Simulation summary

We ran r2SCAN+rVV10//rev-vdW-DF2 on the reaction HI* → H* + I* on Ru(0001) precovered with 0.6 cymene per nm² (1.59 nm² cell, cymene: p-cymene) (remark: the same calculation in rev-vdW-DF2 missed its lab check on clean surfaces' barriers; the path may rise further; any barrier to entering the layer is left out; only an estimate, as no saddle converged) and found that its transition-state energy referenced to the vapour-phase reactant is -0.68 eV.
We ran r2SCAN+rVV10//rev-vdW-DF2 on the reaction HCOOH* → COOH* + H* on Mo(110) precovered with 1.8 CH2CHCHCH2 per nm² (1.12 nm² cell) (remark: the same calculation in rev-vdW-DF2 missed its lab check on clean surfaces' barriers; the layer has a lower arrangement that the search missed; the barrier may be too high, as the path starts above the reactants' lowest state; any barrier to entering the layer is left out) and found that its transition-state energy referenced to the vapour-phase reactant is -1.56 eV.